Simulation summary

hexagonal rubidium graphite [P6/mmm, no. 191], (0001) in-plane biaxial strain of +2% by PBE (remark: doubtful) -> elastic strain energy 20.10 meV per atom
trigonal ScGe2SbTe5 [P3m1, no. 156] by LDA -> hole effective mass (harmonic mean over directions) 0.135 mₑ